Simulation summary

Within r²SCAN, Na2Au2P2S6 (C2) is found to have a 5d orbital population per Au atom (occupied states) of 9.6, a band center ε_5d − E_VBM of occupied Au states of -2.90 eV, a 3p orbital population per P atom (occupied states) of 2.9, a 3p orbital population per S atom (occupied states) of 4.6 and a band center ε_3p − E_VBM of occupied S states of -2.64 eV.

Na2CaCoF6 (P21/c) was studied in r²SCAN+U, where its 3d orbital population per Co atom (occupied states) equals 7.1, its band center ε_3d − E_VBM of occupied Co states equals -2.07 eV, its 2p orbital population per F atom (occupied states) equals 5.8 and its band center ε_2p − E_VBM of occupied F states equals -3.61 eV.

Within r²SCAN, La4GaN2 (Cmcm) is found to have a 4p orbital population per Ga atom (occupied states) of 2.1, an EF-referenced center of mass of the occupied Ga 4p partial DOS of -0.96 eV, a 2p orbital population per N atom (occupied states) of 4.0 and an EF-referenced center of mass of the occupied N 2p partial DOS of -2.76 eV.

Ba3Pt2ZrO9 (P63/mmc) was studied in r²SCAN, where its 2p orbital population per O atom (occupied states) equals 5.1 and its band center ε_2p − E_VBM of occupied O states equals -3.17 eV.

Within r²SCAN, Sc3SnCN (P-3m1) is found to have a 3d orbital population per Sc atom (occupied states) of 1.7, an EF-referenced center of mass of the occupied Sc 3d partial DOS of -2.24 eV, a 5s orbital population per Sn atom (occupied states) of 1.5, an EF-referenced center of mass of the occupied Sn 5s partial DOS of -7.05 eV, a 5p orbital population per Sn atom (occupied states) of 2.9 and an EF-referenced center of mass of the occupied Sn 5p partial DOS of -2.53 eV.

Within r²SCAN, Mn8Sn2B3 (Pmmn) is found to have a 3d orbital population per Mn atom (occupied states) of 5.7, an EF-referenced center of mass of the occupied Mn 3d partial DOS of -2.69 eV, a 5s orbital population per Sn atom (occupied states) of 1.5, an EF-referenced center of mass of the occupied Sn 5s partial DOS of -8.34 eV, a 5p orbital population per Sn atom (occupied states) of 3.2 and an EF-referenced center of mass of the occupied Sn 5p partial DOS of -3.70 eV.

Within r²SCAN, Ti2RhPtCu2Al2 (P-4m2) is found to have a 3d orbital population per Cu atom (occupied states) of 9.7, an EF-referenced center of mass of the occupied Cu 3d partial DOS of -3.43 eV, a 3p orbital population per Al atom (occupied states) of 2.7 and an EF-referenced center of mass of the occupied Al 3p partial DOS of -3.56 eV.

Rb3Hg2Cl5F2 (I4/mmm) was studied in r²SCAN+rVV10, where its 4p orbital population per Rb atom (occupied states) equals 6.0, its band center ε_4p − E_VBM of occupied Rb states equals -9.48 eV, its 5d orbital population per Hg atom (occupied states) equals 9.9, its band center ε_5d − E_VBM of occupied Hg states equals -5.52 eV, its 3p orbital population per Cl atom (occupied states) equals 5.7 and its band center ε_3p − E_VBM of occupied Cl states equals -2.04 eV.

Within r²SCAN, TiNb2O7 (Cm) is found to have a 3d orbital population per Ti atom (occupied states) of 1.9, a band center ε_3d − E_VBM of occupied Ti states of -3.02 eV, a 4d orbital population per Nb atom (occupied states) of 2.5, a band center ε_4d − E_VBM of occupied Nb states of -3.83 eV, a 2p orbital population per O atom (occupied states) of 4.8 and a band center ε_2p − E_VBM of occupied O states of -2.45 eV.

Hf2Nb2Zn (I4/mmm) was studied in r²SCAN, where its 5d orbital population per Hf atom (occupied states) equals 3.2, its EF-referenced center of mass of the occupied Hf 5d partial DOS equals -1.71 eV, its 4d orbital population per Nb atom (occupied states) equals 4.4, its EF-referenced center of mass of the occupied Nb 4d partial DOS equals -1.65 eV, its 3d orbital population per Zn atom (occupied states) equals 9.9 and its EF-referenced center of mass of the occupied Zn 3d partial DOS equals -7.23 eV.

Within r²SCAN+rVV10, C13H18O2S5 (C2/c) is found to have a 3p orbital population per S atom (occupied states) of 3.8 and a band center ε_3p − E_VBM of occupied S states of -3.48 eV.

Within r²SCAN, Ni4Ir3 (I4/mmm) is found to have a 3d orbital population per Ni atom (occupied states) of 8.7, an EF-referenced center of mass of the occupied Ni 3d partial DOS of -2.26 eV, a 5d orbital population per Ir atom (occupied states) of 7.9 and an EF-referenced center of mass of the occupied Ir 5d partial DOS of -3.82 eV.

Within r²SCAN+rVV10, C7H14ClNO6 (P-1) is found to have a 2p orbital population per N atom (occupied states) of 3.2, a band center ε_2p − E_VBM of occupied N states of -7.66 eV, a 3p orbital population per Cl atom (occupied states) of 5.7 and a band center ε_3p − E_VBM of occupied Cl states of -0.34 eV.

Ho9CSb5O4 (P4/n) was studied in r²SCAN, where its 5d orbital population per Ho atom (occupied states) equals 1.7, its EF-referenced center of mass of the occupied Ho 5d partial DOS equals -3.45 eV, its 2p orbital population per C atom (occupied states) equals 3.3, its EF-referenced center of mass of the occupied C 2p partial DOS equals -1.59 eV, its 5s orbital population per Sb atom (occupied states) equals 1.5 and its EF-referenced center of mass of the occupied Sb 5s partial DOS equals -9.22 eV.

C19H15FO2 (P-1) was studied in r²SCAN+rVV10, where its 2p orbital population per F atom (occupied states) equals 5.3 and its band center ε_2p − E_VBM of occupied F states equals -6.08 eV.

Ba28In11 (Imm2) was studied in r²SCAN, where its 5p orbital population per Ba atom (occupied states) equals 6.0, its EF-referenced center of mass of the occupied Ba 5p partial DOS equals -14.48 eV, its 5s orbital population per In atom (occupied states) equals 1.7, its EF-referenced center of mass of the occupied In 5s partial DOS equals -4.80 eV, its 5p orbital population per In atom (occupied states) equals 3.6 and its EF-referenced center of mass of the occupied In 5p partial DOS equals -0.74 eV.

Ca6CeTe8 (Fm-3m) was studied in r²SCAN+rVV10, where its 5d orbital population per Ce atom (occupied states) equals 2.2, its 4f orbital population per Ce atom (occupied states) equals 1.0, its band center ε_4f − E_VBM of occupied Ce states equals -0.48 eV, its 5s orbital population per Te atom (occupied states) equals 1.8, its band center ε_5s − E_VBM of occupied Te states equals -9.90 eV and its 5p orbital population per Te atom (occupied states) equals 5.1.

SrPtAuSn2 (P4/nmm) was studied in r²SCAN, where its 5d orbital population per Pt atom (occupied states) equals 9.1, its EF-referenced center of mass of the occupied Pt 5d partial DOS equals -3.63 eV, its 5d orbital population per Au atom (occupied states) equals 9.7, its EF-referenced center of mass of the occupied Au 5d partial DOS equals -4.81 eV, its 5s orbital population per Sn atom (occupied states) equals 1.6 and its EF-referenced center of mass of the occupied Sn 5s partial DOS equals -7.64 eV.

Mg3ZrNi8 (P3m1) was studied in r²SCAN, where its 4d orbital population per Zr atom (occupied states) equals 3.4, its EF-referenced center of mass of the occupied Zr 4d partial DOS equals -2.64 eV, its 3d orbital population per Ni atom (occupied states) equals 8.9 and its EF-referenced center of mass of the occupied Ni 3d partial DOS equals -1.93 eV.

Within r²SCAN, NaBiCd2O4 (I-4m2) is found to have a 6s orbital population per Bi atom (occupied states) of 1.8, a band center ε_6s − E_VBM of occupied Bi states of -9.61 eV, a 6p orbital population per Bi atom (occupied states) of 1.4, a band center ε_6p − E_VBM of occupied Bi states of -4.86 eV, a 4d orbital population per Cd atom (occupied states) of 9.9 and a band center ε_4d − E_VBM of occupied Cd states of -8.18 eV.

Within r²SCAN, ScTaRh2Bi2 (Pmn21) is found to have a 3d orbital population per Sc atom (occupied states) of 1.8, a band center ε_3d − E_VBM of occupied Sc states of -2.00 eV, a 5d orbital population per Ta atom (occupied states) of 3.8, a band center ε_5d − E_VBM of occupied Ta states of -2.62 eV, a 4d orbital population per Rh atom (occupied states) of 8.4 and a band center ε_4d − E_VBM of occupied Rh states of -3.05 eV.

Sr2Au6InGa (C2/m) was studied in r²SCAN, where its 4s orbital population per Ga atom (occupied states) equals 1.4, its EF-referenced center of mass of the occupied Ga 4s partial DOS equals -6.79 eV, its 4p orbital population per Ga atom (occupied states) equals 2.7 and its EF-referenced center of mass of the occupied Ga 4p partial DOS equals -3.34 eV.

ScCu2Ge2 (P4/nmm) was studied in r²SCAN, where its 4p orbital population per Ge atom (occupied states) equals 3.3 and its EF-referenced center of mass of the occupied Ge 4p partial DOS equals -3.67 eV.

Mg4AgIn5 (P4/mmm) was studied in r²SCAN, where its 4d orbital population per Ag atom (occupied states) equals 9.8, its EF-referenced center of mass of the occupied Ag 4d partial DOS equals -5.24 eV, its 5s orbital population per In atom (occupied states) equals 1.4, its EF-referenced center of mass of the occupied In 5s partial DOS equals -5.46 eV, its 5p orbital population per In atom (occupied states) equals 2.7 and its EF-referenced center of mass of the occupied In 5p partial DOS equals -3.12 eV.

Within r²SCAN, Mo3PtGaN (P213) is found to have a 4d orbital population per Mo atom (occupied states) of 5.0, an EF-referenced center of mass of the occupied Mo 4d partial DOS of -3.25 eV, a 5d orbital population per Pt atom (occupied states) of 8.9, an EF-referenced center of mass of the occupied Pt 5d partial DOS of -4.37 eV, a 4s orbital population per Ga atom (occupied states) of 1.1 and an EF-referenced center of mass of the occupied Ga 4s partial DOS of -8.23 eV.

LaAuAl4Si2 (R-3m) was studied in r²SCAN, where its 5d orbital population per La atom (occupied states) equals 2.1, its EF-referenced center of mass of the occupied La 5d partial DOS equals -2.74 eV, its 4f orbital population per La atom (occupied states) equals 0.2, its EF-referenced center of mass of the occupied La 4f partial DOS equals -1.91 eV, its 5d orbital population per Au atom (occupied states) equals 9.5 and its EF-referenced center of mass of the occupied Au 5d partial DOS equals -6.71 eV.

Within r²SCAN, BaPt3GeSb (Cmcm) is found to have a 5p orbital population per Ba atom (occupied states) of 6.0, an EF-referenced center of mass of the occupied Ba 5p partial DOS of -13.98 eV, a 5d orbital population per Pt atom (occupied states) of 9.2, an EF-referenced center of mass of the occupied Pt 5d partial DOS of -3.26 eV, a 4s orbital population per Ge atom (occupied states) of 1.5 and an EF-referenced center of mass of the occupied Ge 4s partial DOS of -9.63 eV.

Within r²SCAN, HfPdPt (I4mm) is found to have a 5d orbital population per Hf atom (occupied states) of 2.8, an EF-referenced center of mass of the occupied Hf 5d partial DOS of -2.84 eV, a 4d orbital population per Pd atom (occupied states) of 9.3, an EF-referenced center of mass of the occupied Pd 4d partial DOS of -2.93 eV, a 5d orbital population per Pt atom (occupied states) of 9.0 and an EF-referenced center of mass of the occupied Pt 5d partial DOS of -3.19 eV.

KTc2O2F9 (P2/c) was studied in r²SCAN+rVV10, where its 3p orbital population per K atom (occupied states) equals 6.0, its band center ε_3p − E_VBM of occupied K states equals -10.84 eV, its 4d orbital population per Tc atom (occupied states) equals 4.1, its band center ε_4d − E_VBM of occupied Tc states equals -5.77 eV, its 2p orbital population per O atom (occupied states) equals 4.3 and its band center ε_2p − E_VBM of occupied O states equals -4.53 eV.

Ba2Zn3SnGe4 (P-4m2) was studied in r²SCAN, where its 5p orbital population per Sn atom (occupied states) equals 2.7, its EF-referenced center of mass of the occupied Sn 5p partial DOS equals -4.30 eV, its 4s orbital population per Ge atom (occupied states) equals 1.7, its EF-referenced center of mass of the occupied Ge 4s partial DOS equals -8.41 eV, its 4p orbital population per Ge atom (occupied states) equals 3.6 and its EF-referenced center of mass of the occupied Ge 4p partial DOS equals -2.77 eV.

Within r²SCAN+rVV10, SrMnBi2 (I4/mmm) is found to have a 3d orbital population per Mn atom (occupied states) of 5.5, an EF-referenced center of mass of the occupied Mn 3d partial DOS of -3.88 eV, a 6s orbital population per Bi atom (occupied states) of 1.8, an EF-referenced center of mass of the occupied Bi 6s partial DOS of -10.93 eV, a 6p orbital population per Bi atom (occupied states) of 4.1 and an EF-referenced center of mass of the occupied Bi 6p partial DOS of -2.43 eV.

La4OS4Cl2 (Cmc21) was studied in r²SCAN, where its 5d orbital population per La atom (occupied states) equals 1.5, its band center ε_5d − E_VBM of occupied La states equals -2.72 eV, its 4f orbital population per La atom (occupied states) equals 0.2, its band center ε_4f − E_VBM of occupied La states equals -1.53 eV, its 2p orbital population per O atom (occupied states) equals 4.7 and its band center ε_2p − E_VBM of occupied O states equals -2.97 eV.